| formula | case | theory | remark | result |
|---|---|---|---|---|
| amorphous Si₃N₄ with 4.3 NH₂ and 4.3 NH per 100 Å² of surface | reaction SiMe2Cl2 → SiC2H6Cl* + Cl* (SiMe2Cl2 = dichlorodimethylsilane), 1.16 nm² supercell, gas pressure 10 Pa | transition-state theory on r2SCAN+rVV10 | this method missed its lab check on sticking probabilities; its edge-sharing tetrahedra may be unusually reactive; one patch of a glass that a learned potential made; the product can fall back, so it assumes a further step that takes 1 s; the slab has a lower form; with estimated vibrations | log10 of the net rate per site in s⁻¹, ignoring competing reactions (150 °C) -5.0; log10 of the net rate per site in s⁻¹, ignoring competing reactions (250 °C) -6.4; log10 of the net rate per site in s⁻¹, ignoring competing reactions (350 °C) -7.6; log10 of the net rate per site in s⁻¹, ignoring competing reactions (450 °C) -8.5 |
| bare Mo(110) | reaction Hf(NMe2)4 → C8H23HfN4* + H* (by C-H scission; Hf(NMe2)4 = tetrakis(dimethylamido)hafnium) at a full inhibitor layer of 3-hexyne (bound by hexyne → C6H9* + ½ H2; 3.3 per nm²), 1.54 nm² cell, gas at 10 Pa | transition-state theory on r2SCAN+rVV10 | not checked against measurements; a product has no bond to the surface, and might desorb; assumes that the H is carried off; with estimated vibrations | log10 of the net rate per site in s⁻¹, ignoring competing reactions (150 °C) -22.6; log10 of the net rate per site in s⁻¹, ignoring competing reactions (250 °C) -19.5; log10 of the net rate per site in s⁻¹, ignoring competing reactions (350 °C) -17.3 |
| non-crystalline HfO₂ with 6.7 surface OH groups per square nanometer | reaction O-H* + Hf(NMe2)4 → O-Hf(NMe2)3* + HNMe2 (Hf(NMe2)4 = tetrakis(dimethylamido)hafnium) at a full inhibitor layer of 3-hexyne (bound by hexyne + H* → C6H11*; 2.5 per nm²), less one molecule per cell,, 1.19 nm² supercell, gas pressure 10 Pa | transition-state theory on r2SCAN+rVV10 | not checked against measurements; one patch of a glass that a learned potential made; with estimated vibrations | log10 of the net rate per site in s⁻¹, ignoring competing reactions (150 °C) 1.9; log10 of the net rate per site in s⁻¹, ignoring competing reactions (250 °C) 0.2; log10 of the net rate per site in s⁻¹, ignoring competing reactions (350 °C) -1.0 |
| pristine C54-TiSi₂(001) | reaction MoCl5 → MoCl4* + Cl* at a full inhibitor layer of butanal (bound by butanal → C4H7O* + H*; 3.8 per nm²), less one molecule per cell,, 1.57 nm² supercell, gas pressure 10 Pa | transition-state theory on r2SCAN+rVV10 | not checked against measurements; an unconfirmed saddle; other bonds change too; the inhibitors move aside, over an unknown barrier; the slab has a lower form; with estimated vibrations | log10 of the net rate per site in s⁻¹, ignoring competing reactions (250 °C) 4.1; log10 of the net rate per site in s⁻¹, ignoring competing reactions (400 °C) 4.1; log10 of the net rate per site in s⁻¹, ignoring competing reactions (550 °C) 4.0 |
| non-crystalline SiO₂ with 4.1 surface OH groups per square nanometer | reaction O-H* + InMe3 → O-InMe2* + CH4 (InMe3 = trimethylindium) at a full inhibitor layer of (dimethylamino)trimethylsilane (bound by SiMe3(NMe2) + H* → SiC3H9* + C2H7N; 2.8 per nm²), less one molecule per cell,, 1.45 nm² supercell, gas pressure 10 Pa | transition-state theory on rev-vdW-DF2//r2SCAN+rVV10 | not checked against measurements; one patch of a glass that a learned potential made; the slab has a lower form; with estimated vibrations | log10 of the net rate per site in s⁻¹, ignoring competing reactions (150 °C) -4.1; log10 of the net rate per site in s⁻¹, ignoring competing reactions (250 °C) -3.7; log10 of the net rate per site in s⁻¹, ignoring competing reactions (350 °C) -3.4 |
| bare W(110) | reaction [C2H3O2]* + Mo(cht)(CO)3 → [C2H3O2]Mo(cht)(CO)2* + CO (Mo(cht)(CO)3 = tricarbonyl(cycloheptatriene)molybdenum) at a full inhibitor layer of acetic acid (bound by AcOH → C2H3O2* + ½ H2; 7.4 per nm²), less one molecule per cell,, 1.48 nm² cell, gas at 10 Pa | transition-state theory on rev-vdW-DF2//r2SCAN+rVV10 | not checked against measurements; a lower path may exist; from a constrained structure, not a true saddle; with estimated vibrations | log10 of the net rate per site in s⁻¹, ignoring competing reactions (150 °C) -26.2; log10 of the net rate per site in s⁻¹, ignoring competing reactions (250 °C) -22.1; log10 of the net rate per site in s⁻¹, ignoring competing reactions (350 °C) -19.2 |
| amorphous Al₂O₃ at a coverage of 7.2 OH/nm² after conversion of one O-H* site to O-Mo(NᵗBu)₂(NMe₂)* by Mo(NᵗBu)₂(NMe₂)₂ with release of HNMe₂ | reaction Mo(NtBu)2(NMe2)* + H2 → MoH(NtBu)(NHtBu)(NMe2)*, 2.22 nm² supercell, gas pressure 10 Pa | transition-state theory on ωB97M-V//r2SCAN+rVV10 | not checked against measurements; one patch of a glass that a learned potential made; the precursor's own reaction is doubtful; the product can fall back, so it assumes a further step that takes 1 s; the slab has a lower form; with estimated vibrations | log10 of the net rate per site in s⁻¹, ignoring competing reactions (150 °C) -17.7; log10 of the net rate per site in s⁻¹, ignoring competing reactions (250 °C) -13.8; log10 of the net rate per site in s⁻¹, ignoring competing reactions (350 °C) -11.7; log10 of the net rate per site in s⁻¹, ignoring competing reactions (450 °C) -11.5 |
| model native oxide of Mo: a-MoO₃, 4.1 OH nm⁻² | reaction O-H* + Si(nPr)(OMe)3 → O-Si(nPr)(OMe)2* + MeOH (Si(nPr)(OMe)3 = trimethoxy(propyl)silane), 1.46 nm² supercell, gas pressure 10 Pa | transition-state theory on optB88-vdW//r2SCAN+rVV10 | r2SCAN+rVV10 missed its lab check on sticking probabilities; a lower path may exist; one patch of a glass that a learned potential made | log10 of the net rate per site in s⁻¹, ignoring competing reactions (150 °C) -1.9; log10 of the net rate per site in s⁻¹, ignoring competing reactions (250 °C) -2.2; log10 of the net rate per site in s⁻¹, ignoring competing reactions (350 °C) -2.5; log10 of the net rate per site in s⁻¹, ignoring competing reactions (450 °C) -2.6 |
| non-crystalline Ta₂O₅ with 4.7 surface OH groups per square nanometer | reaction Ru(tmm)(CO)3 → Ru(tmm)(CO)2* + CO (Ru(tmm)(CO)3 = tricarbonyl(trimethylenemethane)ruthenium) at a full inhibitor layer of acetylacetone (enol) (bound by Hacac + OH* → C5H7O2* + H2O; 3.1 per nm²), less one molecule per cell,, 1.27 nm² supercell, gas pressure 10 Pa | transition-state theory on optB88-vdW//r2SCAN+rVV10 | not checked against measurements; an unconfirmed saddle; one patch of a glass that a learned potential made; the slab has a lower form; with estimated vibrations | log10 of the net rate per site in s⁻¹, ignoring competing reactions (150 °C) -6.1; log10 of the net rate per site in s⁻¹, ignoring competing reactions (250 °C) -4.9; log10 of the net rate per site in s⁻¹, ignoring competing reactions (350 °C) -4.0 |
| clean Cu(111) surface | reaction C4H9S* → C4H8 + SH* at a full inhibitor layer of butanethiol (bound by BuSH → C4H9S* + ½ H2; 6.1 per nm²), supercell area of 1.48 nm² | transition-state theory on rev-vdW-DF2//r2SCAN+rVV10 | r2SCAN+rVV10 missed its lab check on layers' densities and losses; a higher saddle may lie on the way; its electronic state is in doubt; with estimated vibrations | log10 of the net rate per site in s⁻¹, ignoring competing reactions (150 °C) -10.8; log10 of the net rate per site in s⁻¹, ignoring competing reactions (250 °C) -6.3; log10 of the net rate per site in s⁻¹, ignoring competing reactions (350 °C) -3.2; log10 of the net rate per site in s⁻¹, ignoring competing reactions (450 °C) -0.9 |
| amorphous WO₃, OH coverage 4.1 nm⁻² (native WOx model) | reaction O-[C5H13O2Si]* + Hf(NMe2)4 → O-Hf(NMe2)3* + [C5H13O2Si]NMe2 (Hf(NMe2)4 = tetrakis(dimethylamido)hafnium) at a full inhibitor layer of trimethoxy(propyl)silane (bound by Si(nPr)(OMe)3 + H* → SiC5H13O2* + CH4O; 2.0 per nm²), 1.46 nm² supercell, gas pressure 10 Pa | transition-state theory on rev-vdW-DF2//r2SCAN+rVV10 | not checked against measurements; from a constrained structure, not a true saddle; its electronic state is in doubt; one patch of a glass that a learned potential made; with estimated vibrations | log10 of the net rate per site in s⁻¹, ignoring competing reactions (150 °C) -31.7; log10 of the net rate per site in s⁻¹, ignoring competing reactions (250 °C) -26.7; log10 of the net rate per site in s⁻¹, ignoring competing reactions (350 °C) -23.3 |
| OH-covered Cu₂O(100) (5.6 bridging OH per nm²), a model for native Cu oxide | reaction RuCp2 → C10H9Ru* + H* (by C-H scission; RuCp2 = bis(cyclopentadienyl)ruthenium), 1.43 nm² supercell, gas pressure 10 Pa | transition-state theory on rev-vdW-DF2//r2SCAN+rVV10 | this method missed its lab check on sticking probabilities; a by-product's leaving isn't counted; a higher saddle may lie on the way; the product can fall back, so it assumes a further step that takes 1 s | log10 of the net rate per site in s⁻¹, ignoring competing reactions (150 °C) -9.5; log10 of the net rate per site in s⁻¹, ignoring competing reactions (250 °C) -7.6; log10 of the net rate per site in s⁻¹, ignoring competing reactions (350 °C) -7.5; log10 of the net rate per site in s⁻¹, ignoring competing reactions (450 °C) -8.1 |
| hydroxylated m-ZrO₂(1̄11) with 4.5 bridging OH/nm² | reaction O-H* + Zr(NMe2)4 → O-Zr(NMe2)3* + HNMe2 (Zr(NMe2)4 = tetrakis(dimethylamido)zirconium) at a full inhibitor layer of bis(dimethylamino)dimethylsilane (bound by SiMe2(NMe2)2 + H* → SiC4H12N* + C2H7N; 2.3 per nm²), less one molecule per cell,, 1.33 nm² supercell, gas pressure 10 Pa | transition-state theory on HSE06-D3(BJ)//r2SCAN+rVV10 | not checked against measurements; with estimated vibrations | log10 of the net rate per site in s⁻¹, ignoring competing reactions (150 °C) 4.2; log10 of the net rate per site in s⁻¹, ignoring competing reactions (250 °C) 4.1; log10 of the net rate per site in s⁻¹, ignoring competing reactions (350 °C) 4.1 |
| clean Ru(0001) surface | reaction [C5H14NSi]* + Hf(NMe2)4 → NMe2* + [C5H14NSi]Hf(NMe2)3* (Hf(NMe2)4 = tetrakis(dimethylamido)hafnium) at a full inhibitor layer of (dimethylamino)trimethylsilane (bound by SiMe3(NMe2) → SiC5H14N* + ½ H2; 1.9 per nm²), 1.57 nm² supercell, gas pressure 10 Pa | transition-state theory on rev-vdW-DF2//r2SCAN+rVV10 | not checked against measurements; from a constrained structure, not a true saddle; the product can fall back, so it assumes a further step that takes 1 s; with estimated vibrations | log10 of the net rate per site in s⁻¹, ignoring competing reactions (150 °C) -25.0; log10 of the net rate per site in s⁻¹, ignoring competing reactions (250 °C) -22.7; log10 of the net rate per site in s⁻¹, ignoring competing reactions (350 °C) -22.2 |
| clean Pt(111) surface | reaction MoCp2H2 → C10H11Mo* + H* (by C-H scission; MoCp2H2 = bis(cyclopentadienyl)dihydridomolybdenum), 1.07 nm² supercell, gas pressure 10 Pa | transition-state theory on r2SCAN+rVV10 | this method missed its lab check on sticking probabilities; assumes that the H is carried off; its electronic state is in doubt; the adsorbed molecule has a nearly broken bond; with estimated vibrations | log10 of the net rate per site in s⁻¹, ignoring competing reactions (150 °C) 3.9; log10 of the net rate per site in s⁻¹, ignoring competing reactions (250 °C) 4.2; log10 of the net rate per site in s⁻¹, ignoring competing reactions (350 °C) 4.1; log10 of the net rate per site in s⁻¹, ignoring competing reactions (450 °C) 4.1 |
| bare TiN(100) | reaction Ru(EtCp)(dmpd) → Ru(EtCp)* + dmpd* (Ru(EtCp)(dmpd) = (2,4-dimethylpentadienyl)(ethylcyclopentadienyl)ruthenium) at a full inhibitor layer of butanal (bound by butanal → C4H7O* + ½ H2; 5.6 per nm²), 1.78 nm² cell, gas at 10 Pa | transition-state theory on rev-vdW-DF2//r2SCAN+rVV10 | not checked against measurements; a surface atom is drawn up, over an unknown barrier; from a constrained structure, not a true saddle; the final products' energy is unknown; the inhibitors move aside, over an unknown barrier; with estimated vibrations | log10 of the net rate per site in s⁻¹, ignoring competing reactions (150 °C) -90.5; log10 of the net rate per site in s⁻¹, ignoring competing reactions (250 °C) -73.5; log10 of the net rate per site in s⁻¹, ignoring competing reactions (350 °C) -61.9 |
| clean Co(0001) surface | reaction Ru(EtCp)2 → C14H17Ru* + H* (by C-H scission; Ru(EtCp)2 = bis(ethylcyclopentadienyl)ruthenium) at a full inhibitor layer of butanal (bound by butanal → C4H7O* + ½ H2; 6.1 per nm²), less one molecule per cell,, 1.47 nm² supercell, gas pressure 10 Pa | transition-state theory on rev-vdW-DF2//r2SCAN+rVV10 | not checked against measurements; assumes that the H is carried off; the reference layer relaxed to a lower form; with estimated vibrations | log10 of the net rate per site in s⁻¹, ignoring competing reactions (150 °C) -14.7; log10 of the net rate per site in s⁻¹, ignoring competing reactions (250 °C) -12.2; log10 of the net rate per site in s⁻¹, ignoring competing reactions (350 °C) -10.4 |
| amorphous TiO2 with 4.1 OH per nm² | reaction [C2H3O2]* + Hf(NMe2)4 → NMe2* + [C2H3O2]Hf(NMe2)3* (Hf(NMe2)4 = tetrakis(dimethylamido)hafnium) at a full inhibitor layer of acetic acid (bound by AcOH + OH* → C2H3O2* + H2O; 4.1 per nm²), less one molecule per cell,, 1.46 nm² cell, gas at 10 Pa | transition-state theory on HSE06-D3(BJ)//r2SCAN+rVV10 | not checked against measurements; one patch of a glass that a learned potential made; other bonds change too; the product can fall back, so it assumes a further step that takes 1 s; with estimated vibrations | log10 of the net rate per site in s⁻¹, ignoring competing reactions (150 °C) -3.5; log10 of the net rate per site in s⁻¹, ignoring competing reactions (250 °C) -6.5; log10 of the net rate per site in s⁻¹, ignoring competing reactions (350 °C) -8.5 |
| wurtzite CoO(0001) with 5.7 bridging OH per nm² (a model of native cobalt oxide) | reaction HfCl4 → HfCl3* + Cl* at a full inhibitor layer of acetic acid (bound by AcOH + OH* → C2H3O2* + H2O; 5.7 per nm²), 1.40 nm² supercell, gas pressure 10 Pa | transition-state theory on optB88-vdW//r2SCAN+rVV10 | not checked against measurements; an unconfirmed saddle; in the adsorbed product the ligand only bridges to the surface; the product can fall back, so it assumes a further step that takes 1 s; this method nearly closes the oxide's gap; with estimated vibrations | log10 of the net rate per site in s⁻¹, ignoring competing reactions (150 °C) -19.8; log10 of the net rate per site in s⁻¹, ignoring competing reactions (250 °C) -18.5; log10 of the net rate per site in s⁻¹, ignoring competing reactions (350 °C) -17.6 |
| 2×1 reconstruction of the Si₀.₅Ge₀.₅ (100) surface terminated with one hydrogen per dimerized atom | reaction Si-H* + PH3 → Si-PH2* + H2, 1.22 nm² supercell, gas pressure 10 Pa | transition-state theory on HSE06-D3(BJ)//r2SCAN+rVV10 | r2SCAN+rVV10 missed its lab check on sticking probabilities; one random arrangement of the alloy; with estimated vibrations | log10 of the net rate per site in s⁻¹, ignoring competing reactions (150 °C) -20.3; log10 of the net rate per site in s⁻¹, ignoring competing reactions (250 °C) -16.2; log10 of the net rate per site in s⁻¹, ignoring competing reactions (350 °C) -13.4; log10 of the net rate per site in s⁻¹, ignoring competing reactions (450 °C) -11.4 |
| amorphous InGaZnO4 with 6.9 OH per nm² | reaction MoO2Cl2 → MoO2Cl* + Cl* at a full inhibitor layer of aniline (bound by aniline + OH* → C6H6N* + H2O; 4.3 per nm²), 1.16 nm² cell, gas at 10 Pa | transition-state theory on r2SCAN+rVV10 | not checked against measurements; an unconfirmed saddle; one patch of a glass that a learned potential made; the product can fall back, so it assumes a further step that takes 1 s; the slab has a lower form; with estimated vibrations | log10 of the net rate per site in s⁻¹, ignoring competing reactions (250 °C) -7.2; log10 of the net rate per site in s⁻¹, ignoring competing reactions (400 °C) -8.6; log10 of the net rate per site in s⁻¹, ignoring competing reactions (550 °C) -9.4 |